At the ωB97M-V//ωB97X-D3(BJ) level, the gas-phase dissociative electron attachment e⁻ + WH2Cl4 → WHCl4⁻ + H (remark: not checked against measurements) shows a thermochemical onset at 0 K of -1.36 eV.

At the CCSD(T)//ωB97X-D3(BJ) level, the gas-phase dissociative electron attachment e⁻ + AlCl2(OEt) → AlCl2⁻ + OEt (remark: not checked against measurements; a structure keeps a stray imaginary mode) shows a thermochemical onset at 0 K of 2.58 eV.

At the B2GP-PLYP-D3(BJ)//ωB97X-D3(BJ) level, the gas-phase dissociative ionization e⁻ + SiH2(NMe2) → SiH2⁺ + NMe2 + 2 e⁻ (remark: not checked against measurements) shows a thermochemical onset at 0 K of 11.96 eV.

At the B2GP-PLYP-D3(BJ)//ωB97X-D3(BJ) level, the gas-phase reaction e + MoF$_2$(OH) → OH⁺ + MoF$_2$ + 2e (remark: not checked against measurements) shows a thermochemical onset at 0 K of 17.39 eV.

At the r2SCAN-D4//ωB97X-D3(BJ) level, the gas-phase dissociative electron attachment e⁻ + HfCl2(NEt2) → HfCl(NEt2)⁻ + Cl (remark: not checked against measurements) shows a thermochemical onset at 0 K of 4.87 eV.

At the r2SCAN-D4//ωB97X-D3(BJ) level, the gas-phase ion-pair formation e⁻ + SnCl2(NMe3) → SnCl(NMe3)⁺ + Cl⁻ + e⁻ (remark: not checked against measurements) shows a thermochemical onset at 0 K of 6.59 eV.

According to PBE0-D3(BJ)//ωB97X-D3(BJ), the gas-phase dissociative ionization e⁻ + Si(NCO)4 → Si(NCO)3 + NCO⁺ + 2 e⁻ (remark: not checked against measurements) has a thermochemical onset at 0 K of 16.91 eV.

According to PBE0-D3(BJ)//ωB97X-D3(BJ), the gas-phase dissociative electron attachment e⁻ + i-C3F7OCH3 → CF3CF(O)CF3 + CH3⁻ (parent molecule: heptafluoroisopropyl methyl ether) (remark: not checked against measurements) has a thermochemical onset at 0 K of 3.58 eV.

According to r2SCAN-D4//ωB97X-D3(BJ), the gas-phase ion-pair formation e⁻ + Ir(acac)(C4H6) → Ir(C4H6)⁺ + acac⁻ + e⁻ (acac: acetylacetonato, ligand: butadiene) (remark: not checked against measurements) has a thermochemical onset at 0 K of 8.86 eV.

According to PBE0-D3(BJ)//ωB97X-D3(BJ), the electron-attachment-induced fragmentation of vapor-phase SiFBrI into SiFI⁻ and neutral Br (remark: not checked against measurements) has a thermochemical onset at 0 K of 1.06 eV.

At the PBE0-D3(BJ)//ωB97X-D3(BJ) level, the polar dissociation of an isolated NbF$_2$Cl$_2$ molecule to NbFCl$_2$⁺ and F⁻ by electron impact (remark: not checked against measurements) shows a thermochemical onset at 0 K of 10.45 eV.

According to ωB97M-V//ωB97X-D3(BJ), the gas-phase dissociative electron attachment e⁻ + TiCl3(OPh) → TiCl3⁻ + OPh (remark: not checked against measurements) has a thermochemical onset at 0 K of 0.86 eV.

At the B2GP-PLYP-D3(BJ)//ωB97X-D3(BJ) level, the gas-phase dissociative ionization e⁻ + Se(iPr)Cl → SeCl + iPr⁺ + 2 e⁻ (remark: not checked against measurements) shows a thermochemical onset at 0 K of 9.86 eV.

At the B2GP-PLYP-D3(BJ)//ωB97X-D3(BJ) level, the gas-phase dissociative ionization e⁻ + GaEtCl → GaCl⁺ + C2H5 + 2 e⁻ (remark: not checked against measurements) shows a thermochemical onset at 0 K of 10.52 eV.

According to r2SCAN-D4//ωB97X-D3(BJ), the gas-phase dissociative ionization e⁻ + Se(NMe2)(OH) → Se(OH)⁺ + NMe2 + 2 e⁻ (remark: not checked against measurements) has a thermochemical onset at 0 K of 11.15 eV.

At the PBE0-D3(BJ)//ωB97X-D3(BJ) level, the electron-induced gas-phase heterolytic cleavage of GaCl$_2$(NC$_4$H$_8$) to GaCl$_2$⁻ and NC$_4$H$_8$⁺ with rearrangement of the cation (ligand: pyrrolidino) (remark: not checked against measurements) shows a thermochemical onset at 0 K of 5.25 eV.